r2SCAN gives arsenopyrite-type RhSb2 (-1.2% uniaxial strain along [100]) a maximum first-shell bond length around antimony of 2.862 Å and a strain averaged over the two transverse directions of 0.323 %. MACE-MPA-0 (machine-learned potential) predicts that the Mg-Hf-Al compound Mg2HfAl [No. 123] has a frequency of the lowest Γ-point optical mode (negative values denote imaginary frequencies) of 156.4 cm⁻¹. LDA gives the Co-Pd-Au-In compound CoPdAu2In [No. 156] a total magnetic moment per atom of 0.00 μB per atom. PBEsol predicts that KGdSSe [R3m] has a volume of 27.1 Å³/atom. PBEsol gives Zn2Hg2SSe3 [No. 160] a ΔE_f of -0.41 eV/atom. PBEsol gives the Sc-Ti-Zr compound ScTiZr6 [No. 187] a density of states within about 0.2 eV of the Fermi energy of 0.812 states/eV per atom. MACE-MPA-0 (machine-learned potential) gives HfTiMo2N2 [Pm] a Voigt–Reuss–Hill shear modulus of 85.26 GPa, an aggregate Young's modulus Y (VRH) of 227.7 GPa, a Hill-averaged Poisson ratio of 0.335, a polycrystalline longitudinal elastic wave velocity v_l of 5.954 km/s, a S-wave velocity of the polycrystalline material of 2.964 km/s and a Debye temperature (elastic) of 424.1 K. PBEsol predicts that Zn2Ge2PAs3 [No. 42] has a total-energy difference E − E(ordered C2) of 23.70 meV/atom. HSE06 predicts that Zn2InSb2 [I4/mmm] (+2.4% biaxial strain in the (110) plane, other dimensions held) has a density of states within about 0.2 eV of the Fermi energy of 0.270 states/eV per atom, a strain energy of 6.469 meV/atom and a ⟨σ_∥⟩ (tension positive) of 1.534 GPa. PET-OMat-S (machine-learned potential) predicts that the uranium gold arsenide UAuAs2 [No. 129] has a volume of 20.0 Å³/atom. vdW-DF-cx gives the calcium cobalt copper oxide CaCoCu4O6 [No. 25] (remark: doubtful: it includes the strain energy of another functional's geometry) a ΔE_f of -1.07 eV/atom. r2SCAN gives the tantalum tungsten molybdenum carbide TaWMo2C4 [No. 156] (-1% biaxial strain in the (0001) plane) an a of 2.915 Å, a cell parameter along the c axis of 11.41 Å, a crystallographic density D_x of 11.96 g/cm^3, a mean nearest-neighbor separation of 2.189 Å, a shortest C nearest-neighbour distance of 2.168 Å and a maximum first-shell bond length around carbon of 2.259 Å. r2SCAN gives RbPH [No. 1] (on the lattice of CsPH) (remark: doubtful) a hole eff. mass (directional harmonic avg.) of 2.821 m_e. PBEsol predicts that Ni2Pd8Ga [C2/m] (spins ferromagnetic) has a volume of 13.8 Å³/atom. MS-PBEl gives the zinc beryllium sulfide ZnBe2S3 [No. 9] an electron band mass of 0.40 m_e. r2SCAN predicts that CsSnH [P21/m] has a volume of 34.2 Å³/atom. HSE06+D3(BJ) gives C10H6N4O4 [Fmmm] (remark: without LO-TO splitting) a top zone-centre optical mode of 3243 cm⁻¹. LAK predicts that Zn2CdS3 [Cmc21] (remark: doubtful: it includes the strain energy of another functional's geometry) has a ΔE_f of -1.05 eV/atom. HSE06 predicts that AlAsO4 [No. 20] (-3% biaxial strain in the (001) plane, other dimensions held) has an electron band mass of 0.52 m_e. SevenNet-l3i5 (machine-learned potential) predicts that the strontium copper oxide SrCuO2 [No. 65] has a bulk elastic modulus of 98 GPa. PBEsol predicts that the strontium chromium oxide SrCrO2 [No. 123] has a maximum local spin moment of 2.794 μB. HSE06 predicts that the strontium molybdenum sulfide SrMoS3 [No. 221] (at 4.5 GPa) has a density of states within about 0.2 eV of the Fermi energy of 0.406 states/eV per atom. MACE-MPA-0 (machine-learned potential) gives Ba4Sr6NiPd [Pmmm] a ΔE_f of -0.11 eV/atom. HSE06 predicts that the magnesium niobium oxide Mg3Nb2O8 [No. 12] has a ΔE_f of -2.86 eV/atom. r2SCAN-L gives InAl7N2P6 [Pmm2] (-1.2% uniaxial strain along [010]) a strain energy of 1.333 meV/atom and a stress along the uniaxial loading direction (positive for tension) of -1.951 GPa. PBEsol predicts that Ba4Al2Ge2AsP [Pm] (remark: doubtful) has a reflectance R at λ = 589 nm of 40.84 %, an optical constant n at 589 nm of 3.229, an extinction coefficient κ (λ = 589 nm) of 1.987 and an optical constant n at 193 nm of 1.145. r2SCAN+D3(BJ) predicts that ZnGeAs2 [No. 40] has a density of states within about 0.4 eV of the Fermi energy of 0.086 states/eV per atom. r2SCAN+D3(BJ)-ATM gives the Ti-Rh-Pt-Cu compound TiRhPtCu [No. 47] a density of states within about 0.2 eV of the Fermi energy of 0.199 states/eV per atom and a mean Fermi velocity ⟨v_F⟩ of 4.233 10⁵ m/s. GLLB-SC gives RbIBr2 [No. 166] an electron band mass of 1.05 m_e. HSE06 predicts that wolframite NiWO4 (+4.5% uniaxial strain along [010], other dimensions held) has a total magnetic moment per atom of 0.33 μB per atom. PBEsol gives the V-Co-Ni compound V4CoNi4 [No. 139] a density of states within about 0.2 eV of the Fermi energy of 1.381 states/eV per atom. PBEsol gives Ti3Zn5 [Pmmm] a crystallographic density D_x of 6.699 g/cm^3, a mean nearest-neighbor separation of 2.716 Å, an a of 3.810 Å, a b lattice parameter of 3.898 Å, a cell parameter along the c axis of 7.852 Å and a mean bond length between the Zn site and its 12 nearest neighbours of 2.740 Å.